{"formula": "CoFeSeTe", "sg": "Pmm2", "case": "ultrathin sheet, 1-layer", "xc": "rev-vdW-DF2", "nearest-neighbor distance averaged over all atoms [Å]": 2.333, "vertical height h between the lowest and highest atoms [Å]": 2.963, "length of lattice vector a [Å]": 3.711, "length of lattice vector b [Å]": 3.720}
{"formula": "(100) CuLaOSe surface", "sg": "P4/nmm", "case": "slab thickness = 8.0 Å", "xc": "DFT-PBEsol", "nearest-neighbor distance averaged over all atoms [Å]": 2.322, "slab thickness between the outermost nuclei [Å]": 6.190, "minimum atomic pair distance r_min [Å]": 2.252}
{"formula": "HfTa2C3", "sg": "Immm", "case": "(001) surface, 14.4 Å film", "xc": "DFT-PBE", "nearest-neighbor distance averaged over all atoms [Å]": 2.223, "slab thickness between the outermost nuclei [Å]": 12.90, "minimum atomic pair distance r_min [Å]": 2.119}
{"formula": "InSbSe3", "sg": "R3m", "case": "ultrathin sheet, 2-layer", "xc": "PBE+D3(BJ)", "nearest-neighbor distance averaged over all atoms [Å]": 2.771, "vertical height h between the lowest and highest atoms [Å]": 15.83, "average layer spacing d_avg [Å]": 9.259}
{"formula": "(110) CdCa3O4 surface", "sg": "P4/mmm", "case": "slab thickness = 4.8 Å", "xc": "DFT-PBEsol", "nearest-neighbor distance averaged over all atoms [Å]": 2.299, "slab thickness between the outermost nuclei [Å]": 2.463, "minimum atomic pair distance r_min [Å]": 2.270}
{"formula": "Zn", "sg": "Fm-3m", "case": "(001) surface, 7.7 Å film", "xc": "DFT-PBEsol", "nearest-neighbor distance averaged over all atoms [Å]": 2.703, "slab thickness between the outermost nuclei [Å]": 5.823, "minimum atomic pair distance r_min [Å]": 2.703}
{"formula": "(10-10) PbMg surface", "sg": "R-3m", "case": "slab thickness = 9.3 Å", "xc": "DFT-PBE", "nearest-neighbor distance averaged over all atoms [Å]": 3.047, "slab thickness between the outermost nuclei [Å]": 8.212, "minimum atomic pair distance r_min [Å]": 2.946}
{"formula": "(11-20) RhGe surface", "sg": "P63mc", "case": "slab thickness = 3.7 Å", "xc": "DFT-PBE", "nearest-neighbor distance averaged over all atoms [Å]": 2.461, "slab thickness between the outermost nuclei [Å]": 1.401, "minimum atomic pair distance r_min [Å]": 2.461}
{"formula": "PbSnS2", "sg": "R-3m", "case": "(10-10) surface, 7.1 Å film", "xc": "DFT-PBEsol", "nearest-neighbor distance averaged over all atoms [Å]": 2.663, "slab thickness between the outermost nuclei [Å]": 6.231, "minimum atomic pair distance r_min [Å]": 2.593}
{"formula": "(100) Sc4YN5 surface", "sg": "C2/m", "case": "slab thickness = 9.4 Å", "xc": "DFT-PBE", "nearest-neighbor distance averaged over all atoms [Å]": 2.107, "slab thickness between the outermost nuclei [Å]": 7.906, "minimum atomic pair distance r_min [Å]": 2.023}
{"formula": "(010) Si6C3SnGe2 surface", "sg": "Cm", "case": "slab thickness = 10.8 Å", "xc": "DFT-PBE", "nearest-neighbor distance averaged over all atoms [Å]": 2.033, "slab thickness between the outermost nuclei [Å]": 10.13, "minimum atomic pair distance r_min [Å]": 1.804}
{"formula": "Rb2O", "sg": "R-3m", "case": "(10-11) surface, 10.9 Å film", "xc": "DFT-PBE", "nearest-neighbor distance averaged over all atoms [Å]": 2.719, "slab thickness between the outermost nuclei [Å]": 9.526, "minimum atomic pair distance r_min [Å]": 2.669}
{"formula": "(11-20) InAg surface", "sg": "P-6m2", "case": "slab thickness = 11.1 Å", "xc": "DFT-PBEsol", "nearest-neighbor distance averaged over all atoms [Å]": 2.812, "slab thickness between the outermost nuclei [Å]": 9.834, "minimum atomic pair distance r_min [Å]": 2.749}
{"formula": "(11-20) ordered W0.5Mo0.5N surface", "sg": "P3m1", "case": "slab thickness = 8.7 Å", "xc": "DFT-PBEsol", "nearest-neighbor distance averaged over all atoms [Å]": 1.981, "slab thickness between the outermost nuclei [Å]": 7.588, "minimum atomic pair distance r_min [Å]": 1.926}
{"formula": "(11-20) ordered Ga0.5Al0.5As0.5Sb0.5 surface", "sg": "P3m1", "case": "slab thickness = 6.3 Å", "xc": "DFT-PBE", "nearest-neighbor distance averaged over all atoms [Å]": 2.524, "slab thickness between the outermost nuclei [Å]": 4.921, "minimum atomic pair distance r_min [Å]": 2.445}
{"formula": "(010) ordered Hf0.5Ti0.5O2 surface", "sg": "Pc", "case": "slab thickness = 9.8 Å", "xc": "DFT (LDA)", "nearest-neighbor distance averaged over all atoms [Å]": 1.883, "slab thickness between the outermost nuclei [Å]": 9.499, "minimum atomic pair distance r_min [Å]": 1.766}
{"formula": "Si5CGe4", "sg": "Imm2", "case": "(100) surface, 5.6 Å film", "xc": "DFT-PBEsol", "nearest-neighbor distance averaged over all atoms [Å]": 2.190, "slab thickness between the outermost nuclei [Å]": 4.689, "minimum atomic pair distance r_min [Å]": 1.800}
{"formula": "ordered GaAs0.4Sb0.6", "case": "(100)-oriented film, around 8 Å thick, {110} surface in the parent cubic setting, substitutional N on the outermost As sites", "xc": "DFT-PBEsol", "nearest-neighbor distance averaged over all atoms [Å]": 2.309, "vertical height h between the lowest and highest atoms [Å]": 7.120, "distance from a substituted site to the nearest host atom in the film [Å]": 1.895}
{"formula": "FeCoPd", "sg": "I4mm", "case": "(100) surface, 4.3 Å film", "xc": "DFT-PBE", "nearest-neighbor distance averaged over all atoms [Å]": 2.416, "slab thickness between the outermost nuclei [Å]": 3.407, "minimum atomic pair distance r_min [Å]": 2.270}
{"formula": "(110) B2 AuMg surface", "sg": "Pm-3m", "case": "slab thickness = 9.2 Å", "xc": "DFT-PBEsol", "nearest-neighbor distance averaged over all atoms [Å]": 2.799, "slab thickness between the outermost nuclei [Å]": 7.105, "minimum atomic pair distance r_min [Å]": 2.768}
{"formula": "(100) ordered PbSe0.2Te0.8 surface", "sg": "C2/m", "case": "slab thickness = 13.2 Å", "xc": "DFT-PBE", "nearest-neighbor distance averaged over all atoms [Å]": 3.038, "slab thickness between the outermost nuclei [Å]": 12.08, "minimum atomic pair distance r_min [Å]": 2.850}
{"formula": "B4N3P", "sg": "R-3m", "case": "ultrathin sheet, 5-layer", "xc": "r²SCAN+D3(BJ)", "nearest-neighbor distance averaged over all atoms [Å]": 1.509, "vertical height h between the lowest and highest atoms [Å]": 16.77, "average layer spacing d_avg [Å]": 3.892}
{"formula": "SnCdGe2Te2", "sg": "R3m", "case": "ultrathin sheet, 2-layer", "xc": "PBE+D3(BJ)", "nearest-neighbor distance averaged over all atoms [Å]": 2.697, "vertical height h between the lowest and highest atoms [Å]": 21.30, "average layer spacing d_avg [Å]": 12.00}
{"formula": "Li3AlGa2S6", "sg": "C2", "case": "sheet, 3 layers", "xc": "PBE+D3(BJ)", "nearest-neighbor distance averaged over all atoms [Å]": 2.325, "vertical height h between the lowest and highest atoms [Å]": 12.60, "average layer spacing d_avg [Å]": 4.973}
{"formula": "orthorhombic TlI", "case": "ultrathin sheet, 1-layer", "xc": "r²SCAN+rVV10", "nearest-neighbor distance averaged over all atoms [Å]": 3.278, "vertical height h between the lowest and highest atoms [Å]": 3.529, "length of lattice vector a [Å]": 4.909}
{"formula": "(10-11) AlCu4 surface", "sg": "R-3m", "case": "slab thickness = 4.5 Å", "xc": "DFT-PBEsol", "nearest-neighbor distance averaged over all atoms [Å]": 2.426, "slab thickness between the outermost nuclei [Å]": 3.314, "minimum atomic pair distance r_min [Å]": 2.421}
{"formula": "(110) chalcopyrite GaAgS2 surface", "case": "slab thickness = 10.0 Å", "xc": "DFT-r2SCAN", "nearest-neighbor distance averaged over all atoms [Å]": 2.307, "slab thickness between the outermost nuclei [Å]": 9.227, "minimum atomic pair distance r_min [Å]": 2.161}
{"formula": "Bi2Sc2As3I3", "sg": "C2/m", "case": "ultrathin sheet, 2-layer", "xc": "PBE+D3(BJ)", "nearest-neighbor distance averaged over all atoms [Å]": 2.795, "vertical height h between the lowest and highest atoms [Å]": 16.88, "average layer spacing d_avg [Å]": 9.636}
{"formula": "(10-10) MoW2 surface", "sg": "P-3m1", "case": "slab thickness = 3.9 Å", "xc": "DFT-PBEsol", "nearest-neighbor distance averaged over all atoms [Å]": 2.468, "slab thickness between the outermost nuclei [Å]": 2.238, "minimum atomic pair distance r_min [Å]": 2.363}
{"formula": "(100) Pd2CaAs2 surface", "sg": "I4/mmm", "case": "slab thickness = 6.4 Å", "xc": "DFT-r2SCAN", "nearest-neighbor distance averaged over all atoms [Å]": 2.582, "slab thickness between the outermost nuclei [Å]": 4.713, "minimum atomic pair distance r_min [Å]": 2.435}
{"formula": "(100) GaMn2Si surface", "sg": "Pmn21", "case": "slab thickness = 5.8 Å", "xc": "DFT-PBE", "nearest-neighbor distance averaged over all atoms [Å]": 2.446, "slab thickness between the outermost nuclei [Å]": 4.658, "minimum atomic pair distance r_min [Å]": 2.346}
{"formula": "(10-10) C14 VBe2 surface", "case": "slab thickness = 11.3 Å", "xc": "DFT-PBEsol", "nearest-neighbor distance averaged over all atoms [Å]": 2.208, "slab thickness between the outermost nuclei [Å]": 9.977, "minimum atomic pair distance r_min [Å]": 2.087}